Computed values

Q: What does r²SCAN give for hexagonal SmMgIn (No. 189)?
A: The one-dimensional rms displacement of Sm atoms at 298 K is 0.092 Å, the one-dimensional rms displacement of Mg atoms at 298 K is 0.104 Å and the one-dimensional rms displacement of In atoms at 298 K is 0.092 Å.

Q: What does r²SCAN give for Mg2ZrO4 (C2/m)?
A: The one-dimensional rms displacement of Mg atoms at 298 K is 0.074 Å, the one-dimensional rms displacement of Zr atoms at 298 K is 0.066 Å and the one-dimensional rms displacement of O atoms at 298 K is 0.078 Å.

Q: What does r²SCAN give for monoclinic Ca3Hf2ZrN6 (No. 12)?
A: The one-dimensional rms displacement of Ca atoms at 298 K is 0.064 Å, the one-dimensional rms displacement of Hf atoms at 298 K is 0.057 Å, the one-dimensional rms displacement of Zr atoms at 298 K is 0.058 Å and the one-dimensional rms displacement of N atoms at 298 K is 0.065 Å.

Task: estimate the r²SCAN result for monoclinic rubidium neodymium tetraphosphate (No. 15).
Answer: one-dimensional rms displacement of Rb atoms at 298 K 0.168 Å, one-dimensional rms displacement of Nd atoms at 298 K 0.078 Å, one-dimensional rms displacement of P atoms at 298 K 0.084 Å and one-dimensional rms displacement of O atoms at 298 K 0.111 Å

Q: What does r²SCAN give for Ca2AlTiSi2O9F (P1)?
A: The one-dimensional rms displacement of Ca atoms at 298 K is 0.102 Å, the one-dimensional rms displacement of Al atoms at 298 K is 0.063 Å, the one-dimensional rms displacement of Ti atoms at 298 K is 0.060 Å, the one-dimensional rms displacement of Si atoms at 298 K is 0.059 Å, the one-dimensional rms displacement of O atoms at 298 K is 0.077 Å and the one-dimensional rms displacement of F atoms at 298 K is 0.082 Å.

Task: estimate the r²SCAN result for ZrMoGe (Pnma).
Answer: one-dimensional rms displacement of Zr atoms at 298 K 0.061 Å, one-dimensional rms displacement of Mo atoms at 298 K 0.057 Å and one-dimensional rms displacement of Ge atoms at 298 K 0.062 Å

Task: estimate the r²SCAN result for cubic Li2CuSb (No. 216).
Answer: one-dimensional rms displacement of Li atoms at 298 K 0.144 Å, one-dimensional rms displacement of Cu atoms at 298 K 0.121 Å and one-dimensional rms displacement of Sb atoms at 298 K 0.091 Å

Task: estimate the r²SCAN result for monoclinic CuBSe2 (No. 12).
Answer: one-dimensional rms displacement of Cu atoms at 298 K 0.144 Å, one-dimensional rms displacement of B atoms at 298 K 0.097 Å and one-dimensional rms displacement of Se atoms at 298 K 0.101 Å

Q: What does r2SCAN+U give for monoclinic Ba2Ni2ClF7 (No. 11)?
A: The one-dimensional rms displacement of Ba atoms at 298 K is 0.094 Å, the one-dimensional rms displacement of Ni atoms at 298 K is 0.083 Å, the one-dimensional rms displacement of Cl atoms at 298 K is 0.106 Å and the one-dimensional rms displacement of F atoms at 298 K is 0.116 Å.

Task: estimate the r²SCAN result for rhombohedral BOYS (No. 148).
Answer: one-dimensional rms displacement of Sr atoms at 298 K 0.093 Å, one-dimensional rms displacement of Y atoms at 298 K 0.075 Å, one-dimensional rms displacement of B atoms at 298 K 0.083 Å and one-dimensional rms displacement of O atoms at 298 K 0.107 Å

Q: What does r²SCAN give for Na2SnO3 (C2/c)?
A: The one-dimensional rms displacement of Na atoms at 298 K is 0.101 Å, the one-dimensional rms displacement of Sn atoms at 298 K is 0.060 Å and the one-dimensional rms displacement of O atoms at 298 K is 0.075 Å.

Q: What does r2SCAN+U give for triclinic CuNi9O10 (No. 2)?
A: The one-dimensional rms displacement of Cu atoms at 298 K is 0.065 Å, the one-dimensional rms displacement of Ni atoms at 298 K is 0.062 Å and the one-dimensional rms displacement of O atoms at 298 K is 0.072 Å.

Q: What does r²SCAN give for Cu4CdZnSn2S8 (P-42m)?
A: The one-dimensional rms displacement of Cu atoms at 298 K is 0.130 Å, the one-dimensional rms displacement of Cd atoms at 298 K is 0.120 Å, the one-dimensional rms displacement of Zn atoms at 298 K is 0.110 Å, the one-dimensional rms displacement of Sn atoms at 298 K is 0.094 Å and the one-dimensional rms displacement of S atoms at 298 K is 0.099 Å.

Task: estimate the r²SCAN result for cubic NiInCr4S8 (No. 216).
Answer: one-dimensional rms displacement of Ni atoms at 298 K 0.092 Å, one-dimensional rms displacement of In atoms at 298 K 0.083 Å, one-dimensional rms displacement of Cr atoms at 298 K 0.077 Å and one-dimensional rms displacement of S atoms at 298 K 0.080 Å

Task: estimate the r²SCAN result for trigonal Rb2PtC2 (No. 164).
Answer: one-dimensional rms displacement of Rb atoms at 298 K 0.167 Å, one-dimensional rms displacement of Pt atoms at 298 K 0.123 Å and one-dimensional rms displacement of C atoms at 298 K 0.129 Å

Task: estimate the r2SCAN+U result for orthorhombic PbMn2SnO8 (No. 65).
Answer: one-dimensional rms displacement of Pb atoms at 298 K 0.060 Å, one-dimensional rms displacement of Mn atoms at 298 K 0.055 Å, one-dimensional rms displacement of Sn atoms at 298 K 0.057 Å and one-dimensional rms displacement of O atoms at 298 K 0.079 Å

Q: What does r²SCAN give for cubic Mg3Ni20P6 (No. 225)?
A: The one-dimensional rms displacement of Mg atoms at 298 K is 0.087 Å, the one-dimensional rms displacement of Ni atoms at 298 K is 0.080 Å and the one-dimensional rms displacement of P atoms at 298 K is 0.065 Å.

Q: What does r²SCAN give for pyrochlore europium stannate?
A: The one-dimensional rms displacement of Eu atoms at 298 K is 0.066 Å, the one-dimensional rms displacement of Sn atoms at 298 K is 0.053 Å and the one-dimensional rms displacement of O atoms at 298 K is 0.075 Å.

Task: estimate the r2SCAN+rVV10 result for BaI2 (P-62m).
Answer: one-dimensional rms displacement of Ba atoms at 298 K 0.144 Å and one-dimensional rms displacement of I atoms at 298 K 0.148 Å

Q: What does r2SCAN+rVV10 give for monoclinic Ca(N3)2·2H2O (No. 14)?
A: The one-dimensional rms displacement of Ca atoms at 298 K is 0.103 Å, the one-dimensional rms displacement of O atoms at 298 K is 0.117 Å, the one-dimensional rms displacement of N atoms at 298 K is 0.125 Å and the one-dimensional rms displacement of H atoms at 298 K is 0.163 Å.

Q: What does r²SCAN give for tetragonal lead chlorocarbonate (No. 127)?
A: The one-dimensional rms displacement of Pb atoms at 298 K is 0.144 Å, the one-dimensional rms displacement of C atoms at 298 K is 0.106 Å, the one-dimensional rms displacement of O atoms at 298 K is 0.130 Å and the one-dimensional rms displacement of Cl atoms at 298 K is 0.152 Å.

Q: What does r²SCAN give for hexagonal strontium zinc oxysulfide (No. 186)?
A: The one-dimensional rms displacement of Sr atoms at 298 K is 0.097 Å, the one-dimensional rms displacement of Zn atoms at 298 K is 0.103 Å, the one-dimensional rms displacement of O atoms at 298 K is 0.097 Å and the one-dimensional rms displacement of S atoms at 298 K is 0.092 Å.

Q: What does r²SCAN give for cubic In2Ir2O7 (No. 227)?
A: The one-dimensional rms displacement of In atoms at 298 K is 0.077 Å, the one-dimensional rms displacement of Ir atoms at 298 K is 0.051 Å and the one-dimensional rms displacement of O atoms at 298 K is 0.089 Å.

Task: estimate the r²SCAN result for PrRuSi2 (P21/m).
Answer: one-dimensional rms displacement of Pr atoms at 298 K 0.071 Å, one-dimensional rms displacement of Ru atoms at 298 K 0.061 Å and one-dimensional rms displacement of Si atoms at 298 K 0.073 Å

Q: What does r²SCAN give for monoclinic Pb(N3)Cl (No. 11)?
A: The one-dimensional rms displacement of Pb atoms at 298 K is 0.155 Å, the one-dimensional rms displacement of N atoms at 298 K is 0.137 Å and the one-dimensional rms displacement of Cl atoms at 298 K is 0.131 Å.

Task: estimate the r2SCAN+rVV10 result for trigonal Mo2Te3Se (No. 156).
Answer: one-dimensional rms displacement of Mo atoms at 298 K 0.074 Å, one-dimensional rms displacement of Te atoms at 298 K 0.079 Å and one-dimensional rms displacement of Se atoms at 298 K 0.080 Å

Task: estimate the r2SCAN+rVV10 result for orthorhombic silicon monotelluride (No. 36).
Answer: one-dimensional rms displacement of Si atoms at 298 K 0.114 Å and one-dimensional rms displacement of Te atoms at 298 K 0.126 Å

Task: estimate the r²SCAN result for rhombohedral Ag6CrF12 (No. 148).
Answer: one-dimensional rms displacement of Ag atoms at 298 K 0.136 Å, one-dimensional rms displacement of Cr atoms at 298 K 0.111 Å and one-dimensional rms displacement of F atoms at 298 K 0.172 Å

Q: What does r²SCAN give for orthorhombic SrPdIn (No. 62)?
A: The one-dimensional rms displacement of Sr atoms at 298 K is 0.108 Å, the one-dimensional rms displacement of Pd atoms at 298 K is 0.112 Å and the one-dimensional rms displacement of In atoms at 298 K is 0.104 Å.

Task: estimate the r²SCAN result for hexagonal yttrium hexacyanocobaltate (No. 194).
Answer: one-dimensional rms displacement of Y atoms at 298 K 0.087 Å, one-dimensional rms displacement of Co atoms at 298 K 0.088 Å, one-dimensional rms displacement of C atoms at 298 K 0.124 Å and one-dimensional rms displacement of N atoms at 298 K 0.166 Å

Q: What does r²SCAN give for Sm2SnS5 (Pbam)?
A: The one-dimensional rms displacement of Sm atoms at 298 K is 0.083 Å, the one-dimensional rms displacement of Sn atoms at 298 K is 0.081 Å and the one-dimensional rms displacement of S atoms at 298 K is 0.085 Å.

Task: estimate the r2SCAN+rVV10 result for CsAuCl4 (C2/c).
Answer: one-dimensional rms displacement of Cs atoms at 298 K 0.212 Å, one-dimensional rms displacement of Au atoms at 298 K 0.166 Å and one-dimensional rms displacement of Cl atoms at 298 K 0.211 Å